Calculated properties

r²SCAN+rVV10//rev-vdW-DF2 gives CH<sub>3</sub>NH(ads) → CH<sub>3</sub>N(ads) + H(ads) on Si-terminated PtSi(011) (axes b < a < c) (remark: not checked against measurements; the surface itself rearranges) a reaction energy E<sub>rxn</sub>, non-interacting separate adsorbates of 0.65 eV. hybrid DFT (HSE06) gives Al-substituted wurtzite Zn<sub>0.67</sub>Mg<sub>0.33</sub>O (cation-site fraction 12.5%) with compensating cation vacancies (cation-site fraction 6.25%) (unstressed, disorder represented by a single Zn<sub>23</sub>Mg<sub>16</sub>Al<sub>6</sub>O<sub>48</sub> quasirandom cell) (remark: not checked against measurements) a longitudinal acoustic velocity along c (open circuit) of 6.72 km/s. r²SCAN+rVV10 gives the reaction O-H* + Ru(EtCp)2 → O-Ru(EtCp)* + EtCpH (Ru(EtCp)2 = bis(ethylcyclopentadienyl)ruthenium) at a full inhibitor layer of (dimethylamino)trimethylsilane (bound by SiMe3(NMe2) + H* → SiC3H9* + C2H7N; 2.7 per nm²), less one molecule per cell, on amorphous Al<sub>2</sub>O<sub>3</sub> with 7.2 OH/nm² (in-plane cell area 1.11 nm²) (remark: an unconfirmed saddle; one patch of a glass that a learned potential made; the slab has a lower form) a partial charge of the reacting O atom at the transition state from Bader analysis of -1.38 e, a partial charge of the reacting H atom at the transition state from Bader analysis of 0.33 e, a partial charge of the reacting Ru atom at the transition state from Bader analysis of 0.86 e and a partial charge of the reacting C atom at the transition state from Bader analysis of -0.15 e. ωB97X-D3(BJ) predicts that the gas-phase addition of NH<sub>3</sub> to RuO<sub>4</sub> to form RuO<sub>3</sub>(NH<sub>2</sub>)(OH) (remark: a species has a lower, rearranged form) has a Hirshfeld charge at the Ru center of the product of 1.01 e. r²SCAN on HSE06 geometries gives Ge on N's site in wurtzite GaN in P63mc (charge 0, spin 1/2, about C1 symmetry, nucleus: Ga with 3 N at 1.95 Å and 1 Ge at 2.24 Å, 2.24 Å from the atom with the most spin) a nuclear quadrupole coupling constant (NQCC) of gallium-69 of -11.9 MHz and a net spin within the atom's Voronoi cell of 0.000 electrons. r²SCAN ΔSCF on r²SCAN+rVV10 geometries predicts that a C atom (bonded to 2 H, C and I) of intact adsorbed EtI on Mo(110) with one threefold-site O atom per two top-layer Mo atoms (2×1 periodicity) (θ = 0.89 nm⁻²) (remark: not checked against measurements) has a core-level C 1s binding-energy shift (relative to C bonded to 2 H, C and I in gaseous EtI, after adding the adsorbate-free surface's work function) of -1.91 eV, an initial-state part of the C 1s shift (relative to C bonded to 2 H, C and I in gaseous EtI, after adding the adsorbate-free surface's work function) of 1.12 eV and a final-state (screening) part of the C 1s shift (relative to C bonded to 2 H, C and I in gaseous EtI, after adding the adsorbate-free surface's work function) of -3.03 eV. HSE06-D3(BJ)//r²SCAN+rVV10 predicts that the etch step (*NH)(*O)2SiF + HF(g) + NH3(g) → (*NH)(*O)SiF2 + *OH + NH3(g) (HF breaking the Si-O back bond, with NH3 as the proton's relay; NH in place of one of the site's O neighbours) on α-cristobalite SiO<sub>2</sub>(101) slab terminated by 4.9 single Si–OH groups per nm² of surface (A<sub>cell</sub> = 1.63 nm²) has a theoretical initial thin-slab band gap including surface states of 6.91 eV, a vacuum-referenced highest occupied eigenvalue of the slab prior to the step of -8.25 eV, an energy of the lowest unoccupied state of the initial slab, referenced to vacuum of -1.34 eV, a theoretical thin-slab band gap including surface states after the reaction step and removal of any gaseous product of 6.78 eV, an E<sub>HOMO</sub> − E<sub>vac</sub> of the slab (after the step, any gaseous product desorbed) of -8.18 eV and a lowest unoccupied orbital energy ε<sub>LUMO</sub> of the slab relative to E<sub>vac</sub> (post-step, any volatile product removed) of -1.41 eV. ωB97X-D3(BJ) gives gaseous Mn(O2CH)2⁺ (quintet, cation of: bis(formato)manganese) a central atom–ligand distance d(Mn–O) of 1.919 Å, an O-Mn-O bond angle (min.) of 68 ° and a largest O–Mn–O bond angle of 180 °. r²SCAN+rVV10 predicts that polar orthorhombic (Pca21) Hf0.5Zr0.5O2 with Ga on 6.25% of the cation sites and compensating vacancies on 1.56% of the O sites ((111) film at 0% biaxial strain, one quasi-random Hf15Zr15Ga2O63 cell, uniform polarization reversal with oxygen crossing the cation planes, through Pbcm) has an average anion displacement relative to the cations of 0.745 Å and a path-averaged effective charge of an anion of -2.02 e. transition-state theory on RPBE with PBEsol's prefactor gives a lone rhodium adatom at an A step on Rh(111) whose edge has antimony in every second site (remark: the same calculation in r2SCAN+rVV10 missed its lab check on barriers; the adatom is metastable, as it's lower once it enters or rearranges the surface; the added element's arrangement is assumed; the prefactor is assumed, and may be tenfold off; only a scale, as the barrier is under 3 kT) a per-path rate constant for interlayer exchange down the step at 25 °C of 1.5e+12 s⁻¹, a per-path rate constant for interlayer exchange down the step at 100 °C of 1.5e+12 s⁻¹, a per-path rate constant for interlayer exchange down the step at 250 °C of 1.6e+12 s⁻¹ and a per-path rate constant for interlayer exchange down the step at 400 °C of 1.7e+12 s⁻¹. ωB97M-V//ωB97X-D3(BJ) gives gaseous NiCp(allyl) (name: (allyl)(cyclopentadienyl)nickel) (remark: not checked against measurements; the double hybrid and the other functionals disagree) a vertical ionisation energy (VIE) of 6.94 eV and a VDE of the anion of 1.12 eV. r²SCAN+rVV10 gives the reaction N-H* + GaMe3 → N-GaMe2* + CH4 (first ligand exchange) on dimerized silicon (100)-(2×1) whose dimers each carry one hydrogen atom and one NH<sub>2</sub> group, the latter always on the same side of the row (A<sub>cell</sub> = 1.18 nm²) a TS bond length of the new H-C bond of 1.47 Å, a TS bond length of the new Ga-N bond of 2.06 Å, a TS bond length of the scissile N-H bond of 1.27 Å, a TS bond length of the scissile Ga-C bond of 2.30 Å and a lower bound on the imaginary frequency of the transition state of 1321 cm⁻¹. DD-PBE0 + transition-state theory with r²SCAN prefactors predicts that interstitial H in amorphous In-Ga oxide (In:Ga = 1:5) (mean over samples) (remark: a learned potential made the glass; the activation energy is too high, to judge by measurements) has an effective activation energy of defect diffusion, charge state +1, 100 to 400 °C of 1.40 eV. r²SCAN+rVV10 predicts that polar orthorhombic (Pca21) HfO2 with Sc on 3.12% of the cation sites and F on 1.56% of the anion sites (stress-free, one quasi-random Hf31ScO63F cell) has an effective number of nearest neighbors of F of 2.9 and a mean bond distance of F to its bonded neighbours of 2.204 Å. HSE06 ΔSCF on r²SCAN geometries predicts that an In atom (neighbours O at 2.11, 2.16, 2.16, 2.33 and 2.37 Å; H at 1.81 Å; nearest metal Zn at 3.00 Å; 1.81 Å from the defect) at interstitial H (charge -1; as H on metal; nearest metals In at 1.8 Å, In at 2.0 Å, In at 3.0 Å, Ga at 3.0 Å and Zn at 3.2 Å) in amorphous oxide with a metal composition of In:Ga:Zn = 2:1:2 (remark: not checked against measurements; a learned potential made the glass; usually not the lowest form at this charge; without the cell's charged background, about 0.2 eV higher per unit of positive charge) has a ΔE<sub>B</sub>(In 3d) with respect to the pristine-film In average of -0.20 eV. DFT (r2SCAN) predicts that ruthenium (Ru) in P6<sub>3</sub>/mmc (sheared along [1-100] on the (0001) plane with hydrostatic pressure held at 8 GPa, remaining stresses relaxed, stress and strain referenced to the hydrostatically compressed crystal) has a minimum Ru–Ru distance at maximum stress among atoms that are neighbors in the unstrained crystal of 2.52 Å and a longest Ru–Ru bond length at peak stress (bonds as defined in the unstrained crystal) of 2.86 Å.